DFT results

Task: estimate the DFT (r2SCAN) result for an O atom (bonded to 4 Zn; 3.00 Å from the defect) at an O vacancy holding one H (charge -1; as H on metal; the missing O was bonded to 1 Ga and 2 Zn; nearest metals Zn at 1.8 Å, Zn at 2.1 Å, Zn at 2.7 Å, Zn at 2.7 Å and Ga at 2.9 Å) in gallium zinc oxide (amorphous, 1 Ga per 5 Zn) (remark: such values missed their lab check; a learned potential made the glass; metals trap two of the electrons, and in HSE06 such forms are almost never as stable as charge +1).
Answer: ¹⁷O quadrupolar coupling constant C_Q 1.29 MHz and asymmetry parameter of the nuclear quadrupole interaction 0.64

Task: estimate the DFT (r2SCAN) result for Fᵢ migration in ditantalum nitride in P3̄1m (F surrounded by 4 Ta and 3 N at the rate-determining saddle point for three-dimensional diffusion).
Answer: energy ħω of the lower of the two F modes transverse to the diffusion path (frozen lattice) 72 meV and higher F vibrational frequency ħω normal to the jump path in a rigid host lattice 74 meV

Q: What does RPBE ΔSCF on r²SCAN+rVV10 geometries give for a C atom (bonded to H, O and C, and to 2 Mo of the surface) of intact adsorbed MeCHO on Mo(110), with half a layer of O in threefold hollows (2×1) (coverage 0.89 per nm²) (remark: not checked against measurements)?
A: The core-level C 1s binding-energy shift (relative to C bonded to H, O and C in gaseous MeCHO, after adding the adsorbate-free surface's work function) is -4.02 eV.

Task: estimate the r²SCAN+rVV10 result for magnesium-doped tetragonal ZrO₂ (space group P42/nmc) with Mg on 3.12% of its cation sites and compensating vacancies on 1.56% of its O sites (Zr₃₁MgO₆₃ SQS supercell, one configuration, matched to the polar phase's (001) plane at -2% biaxial strain, own lowest-energy orientation).
Answer: mean net Bader charge of Mg 1.77 e, mean net Bader charge of Zr 2.69 e and mean net Bader charge of O -1.35 e

Q: What does harmonic transition-state theory on rev-vdW-DF2 give for the reaction Ti(N(CH3)2)3(NH2)(Cp)* → Ti(N(CH3)2)3(Cp)* + NH2* on N/Ti-terminated TiN(100) (remark: this method missed its lab check on barriers)?
A: The log₁₀ of the forward rate constant kf (s⁻¹) at 200 °C is 10.9, the log₁₀ of the forward rate constant kf (s⁻¹) at 300 °C is 12.2, the log₁₀ of the forward rate constant kf (s⁻¹) at 400 °C is 13.1 and the log10 of the reverse reaction rate per site in s⁻¹ at unit coverages and 300 °C is 10.8.

Q: What does rev-vdW-DF2 give for CCHCH2CC adsorbed on Ir(111)?
A: The net QTAIM charge on the adsorbate is -0.71 e, the ΔΦ_ads at an area of 1.03 nm² per adsorbate is -0.81 eV and the upper end of the adsorbate's harmonic vibrational spectrum is 3035 cm-1.

Task: estimate the ωB97X-D3(BJ) result for the reactant complex (RC) for the insertion reaction WOCl₄ + SiF₂ → WO(SiClF₂)Cl₃ in the gas phase (multiplicity: singlet).
Answer: interatomic distance R(W-Cl) for the bond cleaved during the reaction 2.40 Å, bond order (Mayer) of the W–Cl bond broken on going from reactants to products 0.77, W–Si distance (bond formed in the reaction) 3.45 Å, Mayer bond order of the new W–Si bond made by the reaction 0.03, Si–Cl distance (bond formed in the reaction) 2.61 Å and Mayer bond order of the new Si–Cl bond made by the reaction 0.37

Q: What does r²SCAN+rVV10 give for manganese-doped tetragonal Hf₀.₅Zr₀.₅O₂ (space group P42/nmc) with Mn on 9.38% of its cation sites and compensating vacancies on 4.69% of its O sites (zero stress, one Zr₁₅Hf₁₄Mn₃O₆₁ special quasirandom structure (SQS)) (remark: the tetragonal cell is distorted, and is tetragonal only on average)?
A: The effective coordination number of Mn is 5.5, the average length of bonds to Mn is 2.202 Å, the effective coordination number of Hf is 6.7, the average length of bonds to Hf is 2.130 Å, the effective coordination number of Zr is 6.8 and the average length of bonds to Zr is 2.153 Å.

Q: What does r²SCAN+rVV10 give for calcium- and silicon-codoped wurtzite AlN, with 12.5% and 12.5% of cation sites occupied, respectively (fully relaxed, one Al₃₆Ca₆Si₆N₄₈ SQS, uniform switching through the layered hexagonal (P6_3/mmc) structure) (remark: not checked against measurements)?
A: The ferroelectric switching energy barrier is 273.7 meV per formula unit, the energy difference between the reversed and initial states at fixed dopant positions is -7.2 meV per formula unit and the half the switched polarization along c is 129.8 μC/cm².

Task: estimate the rev-vdW-DF2//r²SCAN+rVV10 result for TiCl4 adsorbed on fluorinated anatase TiO2(001), with 4.7 terminal F per nm² (undissociated, 0.78 molecules/nm²) (remark: not checked against measurements; the real surface's reconstruction is left out).
Answer: adsorption energy (negative if bound) -0.98 eV

Q: What does r²SCAN+rVV10 give for an unsupported 6-cation-layer Hf₀.₅Zr₀.₅O₂ (001) slab cleaved from the monoclinic P21/c phase (Hf/Zr in alternate layers, double-sided adsorption, 1 HF per side, cell area 27 Å²) (remark: not checked against measurements; sensitive to the arrangement of H)?
A: The avg. bond length of OH bound to 2 cations (higher-E_vac face) is 2.17 Å and the average Bader charge q(OH) at sites with 2 nearest-neighbour cations on the face of higher vacuum level is -0.69 e.

Q: What does HISS give for Tc at the Ga position in IGZO in P2/m (ordered cation arrangement, net magnetization 1 μB (q = +3), 2 μB (q = +2)) (remark: such values missed their lab check)?
A: The photoluminescence linewidth at 0 K for recombination of a conduction-band electron with the defect in charge state +3 is 0.53 eV.

Q: What does RPBE-D3//r²SCAN+rVV10 give for BCl₃ adsorbed on fluorinated monoclinic HfO₂(001) with 7.6 bridging F per nm² (undissociated, 0.95 molecules/nm²) (remark: not checked against measurements; partly dissociated, with a bond stretched by over 18%; one of several forms of this termination; the surface is metastable, as it has a lower form)?
A: The adsorption energy (negative if bound) is -0.91 eV.

Task: estimate the PBE0-D3(BJ)/SMD//B3LYP-D4 with no outer waters result for the aqueous conversion of [LaF4(H2O)3]⁻ (distorted pentagonal bipyramidal, singlet) to [LaF4(H2O)2]⁻ (octahedral, singlet) (equation balanced using liquid H2O) (remark: not checked against measurements).
Answer: ΔG°(25 °C) -8.6 kJ mol⁻¹

Q: What does ωB97M-V//r²SCAN+rVV10 give for tricarbonyl(1,3-cyclohexadiene)ruthenium adsorbed on a full inhibitor layer of bis(dimethylamino)dimethylsilane (bound by SiMe2(NMe2)2 + H* → SiC4H12N* + C2H7N; 2.1 per nm²), less one molecule per cell, on amorphous SiO₂ surface bearing 4.1 OH groups per nm² (1.45 nm² supercell) (remark: not checked against measurements; one patch of a glass that a learned potential made; the reference layer relaxed to a lower form; the slab has a lower form)?
A: The E_ads of the molecule (negative = bound) is -0.77 eV.

Q: What does RPBE//rev-vdW-DF2 give for CH₂(ads) → CH(ads) + H(ads) on Si-terminated PtSi(011) (axes b < a < c)?
A: The ETS − EIS, with the adsorbed reactant as initial state is 1.83 eV.

Task: estimate the r²SCAN+rVV10 result for NiCp2 adsorbed on fluorinated α-Al2O3(0001), with 15.3 bridging F per nm² (undissociated, 0.73 molecules/nm²) (remark: not checked against measurements).
Answer: adsorption energy (negative if bound) -0.41 eV

Task: estimate the DFT (r2SCAN) result for an O atom (bonded to 1 Ga and 3 Zn; 3.01 Å from the defect) at an O vacancy holding one H (charge +1; as H on metal; the missing O was bonded to 1 Ga and 3 Zn; nearest metals Zn at 1.7 Å, Zn at 1.8 Å, Zn at 2.6 Å, Ga at 3.2 Å and Ga at 3.2 Å) in gallium zinc oxide (amorphous, 1 Ga per 1 Zn) (remark: such values missed their lab check; a learned potential made the glass; includes a lasting rearrangement of the glass).
Answer: ¹⁷O quadrupolar coupling constant C_Q -2.14 MHz and asymmetry parameter of the nuclear quadrupole interaction 0.14

Q: What does HSE06 on r²SCAN+rVV10 geometries give for Hf₀.₅Zr₀.₅O₂:Ga (Pca2₁, 6.25% cation-site substitution, 1.56% of O sites vacant for charge balance) (+2% biaxially strained (001) film, disorder represented by a single Hf₁₅Zr₁₅Ga₂O₆₃ SQS, concerted polarization flip via Pbcm as the oxygens pass between cations from one side of their plane to the other) (remark: not checked against measurements)?
A: The ferroelectric switching energy barrier is 199.6 meV per formula unit.

Q: What does r²SCAN+rVV10//rev-vdW-DF2 give for decomposition of surface-bound Ru(CH₃C(CH)C(CH₂)CH₃) to adsorbed Ru and adsorbed CH₃C(CH)C(CH₂)CH₃ on ruthenium (0001) (remark: the same calculation in rev-vdW-DF2 missed its lab check)?
A: The ETS − EIS, with the adsorbed reactant as initial state is 0.22 eV.

Q: What does optB88-vdW//rev-vdW-DF2 give for the Al(CH₃)ClF adsorbate on the Al/Ir-terminated IrAl(110) facet (remark: the same calculation in rev-vdW-DF2 missed its lab check)?
A: The adsorption energy E_ads (negative = bound) is -2.09 eV and the energy of formation from Al(s), CH₄(g), HCl(g), HF(g) and H₂(g) is -4.15 eV.

Q: What does DD-r²SCAN give for a complex of a S monovacancy and an interstitial H atom in zinc blende ZnS in F4̄3m (lowest-energy configuration for each charge state) (remark: the pair may not be bound; not checked against measurements)?
A: The (3+/+) CTL above the VBM is 0.45 eV, the ∂(ε(+3/+1) − E_VBM)/∂P is -108 meV/GPa and the pressure coefficient of EC − ε(+3/+1) is 169 meV/GPa.

Q: What does ωB97M-V//ωB97X-D3(BJ) give for gaseous MgCl(SMe) (name: chloro(methanethiolato)magnesium)?
A: The cation energy change on optimisation from the neutral molecule's geometry is -0.23 eV and the anion relaxation energy (E_relaxed − E_neutral geometry) is -0.63 eV.

Q: What does HSE06 on r²SCAN geometries give for a Zn atom (bonded to 4 O; 3.27 Å from the defect) at an O vacancy holding one H (charge -1; as H on metal; the missing O was bonded to 4 In; nearest metals In at 1.7 Å, In at 2.2 Å, In at 2.3 Å, In at 2.6 Å and In at 3.7 Å) in a-InGaZnO (In:Ga:Zn = 5:1:6) (remark: such values missed their lab check; a learned potential made the glass; it may ionize in a larger cell; metals trap two of the electrons, and in HSE06 such forms are almost never as stable as charge +1)?
A: The ⁶⁷Zn NQCC (C_Q) is -19.7 MHz.